DFT results

[r2SCAN+rVV10] hydroxylated α-cristobalite SiO2(101) (4.9 OH/nm², single silanols), etch step (*O)3Ti(OH) + HF(g) + H2O(g) → (*O)3TiF + H2O(g) + H2O(g) (HF replacing OH, with H2O as the proton's relay; Ti in place of the reacting Si atom), 1.63 nm² cell: d(Ti–F) of the new bond in the product = 1.76 Å
[r2SCAN+rVV10] adsorbate-free anatase TiO2(101), etch step *TiF + HF(g) → *TiF-F + H (on 1 O) (HF splitting its H-F bond; once the site has reacted with 1 HF), 1.16 nm² cell: bond length of the newly formed Ti–F bond in the product state = 1.92 Å